Crystal & Space group & Method & Formation energy from the elements [eV per atom] \\
\hline
NiCrF$_{7}$ & I4/m & r2SCAN+U+rVV10 & -2.2 \\